According to HSE06@PBE, thortveitite-type Y2Si2O7 has a calculated maximum bandgap in the neighbourhood of the Fermi energy of 6.575 eV and a calculated energy separation between the highest filled and lowest empty states of 6.575 eV.

According to hybrid DFT (HSE06), SnGeBi4Te8 (Cm) (remark: doubtful: the step to a band edge, which was taken from another method's bands, may not hold here) has a calculated direct band gap of 0.239 eV.

According to WC, Hg on the Al site (site 3 of 3) in tetragonal ZrAl3 (doped with 4.17% mercury) has an average DOS within approximately ±0.4 eV of the Fermi level of 0.274 states/eV per atom.

At the PET-OMat-S+D3(BJ) (machine-learned potential) level, Ga4TeSe2S (P3m1) shows a Hill-averaged shear modulus GH of 18.12 GPa, an E_VRH of 45.29 GPa, a c11 of 83.91 GPa, a c12 of 23.52 GPa, a c13 of 11.69 GPa and a c33 of 36.24 GPa.

At the LAK level, Si on the Al site (next to 4 Ag and 8 Al) in AgAl3 (P4/mmm) (4.17% Si doping, -1% biaxial strain in the (001) plane) shows an average DOS within approximately ±0.4 eV of the Fermi level of 0.284 states/eV per atom.

According to r²SCAN+D4, a neutral Zn-site vacancy in defect chalcopyrite ZnAl2Se4 (supercell size: 35 atoms) has a total magnetization of the cell of 2 μ_B and a highest spin moment of any atom of 0.202 μ_B.

At the r²SCAN+SOC level, the (010) surface of Pt2GeSi (Pmc21) (18.3 Å film) shows an average DOS within approximately ±0.2 eV of the Fermi level of 0.364 states/eV per atom.

According to MS2, a neutral S-site vacancy in rock-salt BaS (Fm-3m) (sulfur-rich, 32 atoms/cell) (remark: doubtful: it includes the strain energy of another functional's geometry) has a defect formation energy of 4.75 eV.